{"formula": "ZrAuGa (0001) surface", "sg": "P-6m2, no. 187", "case": "terminated by a half-occupied layer of Zr, with Au beneath", "xc": "DFT (r2SCAN)", "mean in-plane tensile surface stress [N/m]": -2.3}
{"formula": "LaRh3Ga2 (11-21) surface", "sg": "P6/mmm, no. 191", "case": "terminated by a half-occupied layer of Rh, with LaRh2Ga2 beneath", "xc": "DFT (r2SCAN)", "mean in-plane tensile surface stress [N/m]": 1.6}
{"formula": "Ce3AlTiS7 (10-10) surface", "sg": "P63, no. 173", "case": "S-terminated, with S and Ce beneath", "xc": "DFT (r2SCAN)", "mean in-plane tensile surface stress [N/m]": 1.0}
{"formula": "HoCuS2 (100) surface", "sg": "Pnma, no. 62", "case": "S-terminated, with Ho beneath", "xc": "DFT (r2SCAN)", "remark": "4f levels left out", "mean in-plane tensile surface stress [N/m]": 0.3}
{"formula": "AuIn5Te8", "sg": "C2", "case": "(100) surface, ending in 2 Te (out of InTe2) over In (out of InTe2) and Te", "xc": "r2SCAN+rVV10", "mean in-plane tensile surface stress [N/m]": 0.2}
{"formula": "Y6RuRh5 (010) surface", "sg": "Cmmm, no. 65", "case": "Y2Rh2-terminated, with Y2RuRh beneath", "xc": "DFT (r2SCAN)", "mean in-plane tensile surface stress [N/m]": 1.9}
{"formula": "SrRhTeO6 (10-12) surface", "sg": "P-31c, no. 163", "case": "terminated by 4 O, with RhTe beneath", "xc": "DFT (r2SCAN)", "mean in-plane tensile surface stress [N/m]": 0.9}
{"formula": "La2NiO4", "sg": "I4/mmm", "case": "(103) surface, ending in half a plane of O over O and La", "xc": "r2SCAN+U", "mean in-plane tensile surface stress [N/m]": -0.5}